Computed values

Formula	Case	Theory	Remark	Optical permittivity along a	Optical permittivity along b	Optical permittivity along c
indium-doped TiO2 anatase with interstitial lithium (2 In in place of Ti and 2 Li_int in 8 formula units)	stress-free P1 structure, lowest-energy arrangement identified, parent anatase axes, a ≤ b	LDA	the same calculation in PBEsol on the r2SCAN+rVV10 structure missed its lab check	5.61	5.56	5.32
anatase cell of 8 TiO2 units with 1 Sc and 1 Sb occupying Ti positions	lowest-energy configuration found, zero stress, space group Cm, ideal anatase axes with a ≤ b	PBEsol	the same calculation in PBEsol on the r2SCAN+rVV10 structure missed its lab check	6.05	5.94	5.62
rutile-type TiO2	(111) film coherently strained to IrO2, space group Cm, axes of the ideal rutile cell with a ≤ b	LDA	the same calculation in PBEsol on the r2SCAN+rVV10 structure missed its lab check; its symmetry isn't settled	7.30	7.30	8.62
BaSnO3 with the perovskite structure	epitaxial (001) film, -3% in-plane biaxial strain, I4/mcm symmetry, axes apc ≤ bpc	LDA	the same calculation in PBEsol on the r2SCAN+rVV10 structure missed its lab check	4.64	4.64	4.77
perovskite-type CaTiO3 in which tin replaces 6 of the titanium atoms in 8 formula units	one SQS supercell relaxed to zero stress, P21 symmetry, pseudocubic a ≤ b ≤ c	PBEsol	the same calculation in PBEsol on the r2SCAN+rVV10 structure missed its lab check	4.69	4.60	4.66
anatase TiO2 with 1 Sr for Ti and 1 O vacancy in 12 formula units	lowest arrangement found, stress-free, space group P1, the ideal anatase cell's axes a ≤ b	PBEsol on r2SCAN+rVV10 geometries	this method missed its lab check; the anatase cell is partly reconstructed	5.89	6.21	5.61
LaAlO3 with the perovskite structure	stress-free, space group Imma, pseudocubic axes a ≤ b ≤ c	PBEsol on r2SCAN+rVV10 geometries	this method missed its lab check; its symmetry isn't settled	4.78	4.82	4.82
rock-salt MgO with 1 Be for Mg in 16 formula units	(111) film clamped to the lattice of VN, space group Cm, pseudocubic axes a ≤ b ≤ c	PBEsol	the same calculation in PBEsol on the r2SCAN+rVV10 structure missed its lab check	3.16	3.16	3.16